crystal; space group; method; result; measured
Bi2O3; Pbcn; r2SCAN; "mass density 8.77 g/cm³; formation energy with respect to competing phases 7 meV/atom; atomisation energy per atom 3.89 eV atom⁻¹"; "Bi2O3 (bismite, P21/c): density 9 g/cm³; Bi2O3 (monoclinic, P21/c): cohesive energy 3.573 eV per atom (0 K)"
Y5Pt3; I4/mcm; r2SCAN; "mass density 8.80 g/cm³; atomisation energy per atom 5.75 eV atom⁻¹; DOS at the Fermi level 1.021 per eV per atom"; -
Sr7Mn16GeF48; P31m; HSE06; "mass density 3.72 g/cm³; formation energy with respect to competing phases 38 meV/atom"; -
Ta3Ni7Te2; P-4m2; r2SCAN; "mass density 10.22 g/cm³; formation energy with respect to competing phases 100 meV/atom; atomisation energy per atom 5.35 eV atom⁻¹; DOS at the Fermi level 0.33 per eV per atom"; -
Sn3Ta7O20; Cc; r2SCAN; "mass density 8.32 g/cm³; formation energy with respect to competing phases 43 meV/atom; atomisation energy per atom 6.81 eV atom⁻¹; DOS at the Fermi level 0.12 per eV per atom"; -
NaNiCoO4; C2/m; r2SCAN+U+rVV10; "mass density 4.65 g/cm³; formation energy with respect to competing phases 32 meV/atom"; -
RbMg6(BF4)F12; C2/m; r2SCAN; "mass density 2.82 g/cm³; formation energy with respect to competing phases 38 meV/atom; atomisation energy per atom 4.95 eV atom⁻¹"; -
Zn4P2BrCl; I-42m; r2SCAN; "mass density 4.06 g/cm³; formation energy with respect to competing phases 21 meV/atom; atomisation energy per atom 2.52 eV atom⁻¹"; -
1T-MnO2; P-3m1; r2SCAN+U; "mass density 4.33 g/cm³; formation energy with respect to competing phases 54 meV/atom"; MnO2 (pyrolusite, P42/mnm): density 5.08 g/cm³
Ni4IrCu9Ga2; Cmmm; r2SCAN+rVV10; "mass density 10.27 g/cm³; formation energy with respect to competing phases 74 meV/atom; atomisation energy per atom 4.47 eV atom⁻¹; DOS at the Fermi level 0.42 per eV per atom"; -
monoclinic MoO2; P21/c; r2SCAN; "mass density 6.47 g/cm³; formation energy with respect to competing phases -56 meV/atom; atomisation energy per atom 5.88 eV atom⁻¹; DOS at the Fermi level 0.16 per eV per atom"; density 6470 kg/m³ (298 K), cohesive energy 6 eV per atom (heat of atomization of crystalline solid)
Hg3Ti6N4; P63/mmc; r2SCAN; "mass density 9.09 g/cm³; formation energy with respect to competing phases 25 meV/atom; atomisation energy per atom 5.03 eV atom⁻¹; DOS at the Fermi level 0.28 per eV per atom"; -
Ca2MgSeS2; P3m1; r2SCAN; "mass density 3.10 g/cm³; formation energy with respect to competing phases 39 meV/atom; atomisation energy per atom 4.50 eV atom⁻¹"; -
CoGaAl2O6; Pc; r2SCAN; "mass density 5.27 g/cm³; formation energy with respect to competing phases 24 meV/atom; atomisation energy per atom 5.66 eV atom⁻¹"; -
EuMgHg10Se4S8; P1; r2SCAN+rVV10; "mass density 7.33 g/cm³; formation energy with respect to competing phases 82 meV/atom; atomisation energy per atom 2.44 eV atom⁻¹"; -
Ti2ReBe; Pmma; PBEsol; "mass density 8.74 g/cm³; formation energy with respect to competing phases 31 meV/atom; DOS at the Fermi level 0.74 per eV per atom"; -
Pd3SnGeSb; Pnma; r2SCAN; "mass density 9.29 g/cm³; atomisation energy per atom 4.06 eV atom⁻¹; DOS at the Fermi level 0.364 per eV per atom"; -
PtSeO3; C2/m; r2SCAN+rVV10; "mass density 7.58 g/cm³; formation energy with respect to competing phases 145 meV/atom; atomisation energy per atom 4.03 eV atom⁻¹"; -
WSeS; P-6m2; r2SCAN; "mass density 8.01 g/cm³; formation energy with respect to competing phases 14 meV/atom; atomisation energy per atom 5.23 eV atom⁻¹"; -
Pb2InTe2Br; Immm; r2SCAN+rVV10; "mass density 6.97 g/cm³; atomisation energy per atom 3.10 eV atom⁻¹"; -
BaCoAl4; Pmma; r2SCAN; "mass density 4.10 g/cm³; formation energy with respect to competing phases 61 meV/atom; atomisation energy per atom 3.86 eV atom⁻¹; DOS at the Fermi level 0.44 per eV per atom"; -
Ba5W4O15; P63/mmc; r2SCAN+rVV10; "mass density 8.27 g/cm³; formation energy with respect to competing phases 67 meV/atom; atomisation energy per atom 6.47 eV atom⁻¹; DOS at the Fermi level 0.19 per eV per atom"; -
pyrite-type MgSe2; -; r2SCAN+rVV10; "mass density 4.53 g/cm³; formation energy with respect to competing phases -22 meV/atom; atomisation energy per atom 3.41 eV atom⁻¹"; -
NaBa3Cu3P3; R3m; r2SCAN+rVV10; "mass density 4.69 g/cm³; formation energy with respect to competing phases 123 meV/atom; atomisation energy per atom 3.80 eV atom⁻¹; DOS at the Fermi level 0.30 per eV per atom"; -
Gd16Si8O37; P1; r2SCAN; "mass density 6.71 g/cm³; formation energy with respect to competing phases 34 meV/atom; atomisation energy per atom 6.86 eV atom⁻¹"; -
Nb2CoAl3; Pmna; r2SCAN; "mass density 6.08 g/cm³; formation energy with respect to competing phases -26 meV/atom; atomisation energy per atom 5.21 eV atom⁻¹; DOS at the Fermi level 0.46 per eV per atom"; -
HgTiO3; R3c; r2SCAN; "mass density 8.54 g/cm³; formation energy with respect to competing phases 71 meV/atom; atomisation energy per atom 4.82 eV atom⁻¹"; -
Ba2PtZnC6; P-6m2; r2SCAN+rVV10; "mass density 6.27 g/cm³; formation energy with respect to competing phases -16 meV/atom; atomisation energy per atom 6.19 eV atom⁻¹; DOS at the Fermi level 0.30 per eV per atom"; -
K2SrTaO4F; Pnma; r2SCAN; "mass density 4.22 g/cm³; atomisation energy per atom 5.60 eV atom⁻¹"; -
Pt7RhO15F; R3; B3LYP; mass density 11.73 g/cm³; -
Ta13ZnC14; R-3; r2SCAN; "mass density 13.82 g/cm³; formation energy with respect to competing phases 74 meV/atom; atomisation energy per atom 8.12 eV atom⁻¹; DOS at the Fermi level 0.26 per eV per atom"; -
Zn5O4S; I-4; r2SCAN; "mass density 5.39 g/cm³; formation energy with respect to competing phases 50 meV/atom; atomisation energy per atom 3.62 eV atom⁻¹"; -